Compound; Space group; Case; Theory; Remark; Result; experimental value
BaCaRuO4; I4mm; biaxial ε∥ = -2%, (001) plane; GGA-PBEsol; -; "a-axis lattice constant 3.781 Å; length of lattice vector c 12.94 Å; D_calc 6.150 g cm⁻³; average distance from each atom to its closest neighbor 2.113 Å; shortest Ru nearest-neighbour distance 1.893 Å; longest Ru bond length in the first coordination shell 2.171 Å"; -
hexagonal BaZrSe3; P6_3/mmc; -; r²SCAN; doubtful: it includes the strain energy of another functional's geometry; ΔHf -1.87 eV atom⁻¹; -
pseudobrookite MgTi2O5; -; biaxial ε∥ = +2%, (001) plane; rigid-ion Morse (force field); -; "energy difference ΔE with respect to the unstrained lattice 9.519 meV/atom; mean biaxial stress (tension positive) 6.327 GPa"; -
In2Ga2Se3Te; Fmm2; sheared by +1.8% between the [010] and [001] axes; PET-OMat-S (machine-learned potential); -; "energy difference ΔE with respect to the unstrained lattice 0.332 meV/atom; τ_shear 0.196 GPa"; -
Al5B2N7; R3m; -; SCAN; doubtful: it includes the strain energy of another functional's geometry; ΔHf -1.34 eV atom⁻¹; -
BiSbS3; R3m; -; PBE+D3(BJ); -; bulk modulus B 38 GPa; -
Cu2AlGaO4; P-3m1; -; r²SCAN; without LO-TO splitting; highest phonon wavenumber at q = 0 (without LO–TO splitting) 795 cm^-1; -
3C-SiC; F-43m; +1% uniaxial strain along [110]; GFN1-xTB (tight binding); -; CBM effective mass 0.43 m0; unstrained SiC (zincblende, F-43m): electron mass 0.31 m_e
Ta2Ru3Co3; Pmmm; -; GGA-PBEsol; -; density of states within about 0.2 eV of the Fermi energy 1.104 states/eV per atom; -
Pb2HfTiO6; P4/mmm; -; GGA-PBEsol; -; ΔHf -2.48 eV atom⁻¹; -
cubic CsSnBr3; Pm-3m; -; GLLB-SC; -; computed energy gap 1.42 eV; -
MnNiP2S6; C2; +2.4% biaxial strain in the (001) plane; HSE06; -; maximum atom-resolved spin moment 4.455 μB; -
AlInO3; R3c; -; LDA; -; cell volume per atom 10.0 Å³/atom; -
RhAl; R-3m; -; PET-OMat-S (machine-learned potential); -; Debye temperature (elastic) 429.1 K; -
CaSrF4; R-3m; -; optB88-vdW; -; computed energy gap 6.86 eV; -
Ta2WC3; C2/m; at 15 GPa; LDA; -; density of states within about 0.4 eV of the Fermi energy 0.347 states/eV per atom; -
HfTa2ZrSi4; Pmm2; biaxial ε∥ = +1%, (001) plane; r²SCAN; -; "a-axis lattice constant 3.072 Å; b-axis lattice constant 8.592 Å; length of lattice vector c 5.152 Å; D_calc 9.086 g cm⁻³; average distance from each atom to its closest neighbor 2.732 Å; shortest Si nearest-neighbour distance 2.692 Å"; -
SiSn; P-3m1; -; r2SCAN+rVV10; -; "density of states within about 0.2 eV of the Fermi energy 0.267 states/eV per atom; average band velocity magnitude at EF 4.356 10⁵ m/s"; -
NbZr3Si4; Pmmm; -; GGA-PBEsol; -; cell volume per atom 17.1 Å³/atom; -
TiMo; Cmmm; biaxial ε∥ = -0.5%, (001) plane; GGA-PBE; -; computed energy gap 0.00 eV; -
4H-ZnS; -; -; GGA-PBE; -; ΔHf -0.80 eV atom⁻¹; ZnS (phase not stated): formation enthalpy -206 kJ/mol (298 K)
SnGeBi4Se8; C2/m; -; RPBE; -; computed energy gap 0.30 eV; -
LaBi2AlO6; R3; -; MACE-MPA-0 (machine-learned potential); -; ΔHf -2.26 eV atom⁻¹; -
In3AlN4; Pmm2; -; LDA; -; computed energy gap 0.15 eV; -
ThNiPb; P-62m; -; PET-OMat-S (machine-learned potential); -; ΔHf -0.37 eV atom⁻¹; -
ZrNb2CN2; Immm; same cell size and shape as TaNb2CN2; GGA-PBEsol; -; computed energy gap 0.00 eV; -
In3GaSe2S2; P3m1; -; PBE+D3(BJ); -; "a-axis lattice constant 3.877 Å; length of lattice vector c 16.17 Å; D_calc 5.017 g cm⁻³; average distance from each atom to its closest neighbor 2.554 Å; shortest S nearest-neighbour distance 2.437 Å; longest S bond length in the first coordination shell 2.534 Å"; -
IrCo2Ni; P3m1; +1% [1-100] uniaxial strain, lateral dimensions fixed; GGA-PBE; -; "average distance from each atom to its closest neighbor 2.503 Å; shortest Ir nearest-neighbour distance 2.605 Å; longest Ir bond length in the first coordination shell 2.636 Å"; -
BaAl2HfO6; P4/mmm; -; GGA-PBEsol; -; harmonic average of the effective mass of holes over crystal directions 1.988 m0; -
Mg3PbO4; I4mm; -; rev-vdW-DF2; -; "D_calc 5.916 g cm⁻³; average distance from each atom to its closest neighbor 2.091 Å; a-axis lattice constant 3.057 Å; length of lattice vector c 20.68 Å; avg. 1NN shell distance (Mg site) 2.122 Å"; -
Cd3MgSe3Te; P3m1; +1.5% uniaxial strain parallel to [11-20]; GGA-PBEsol; -; CBM effective mass 0.08 m0; -
Sr2ZrPbO6; P4/mmm; same cell size and shape as Ba2ZrPbO6; MACE-MPA-0+D3(BJ) (machine-learned potential); -; bulk modulus B 111 GPa; -